Computed values

An O atom (bonded to 2 In, 1 Ga and 1 Zn at 1.98 to 2.20 Å) in amorphous InGaZnO4 (cooled at 270 K/ps) (defect-free, quenched sample 1) was studied in LAK on r²SCAN geometries (remark: such values missed their lab check; a learned potential made the glass), where its ¹⁷O quadrupolar coupling constant C_Q equals 2.54 MHz.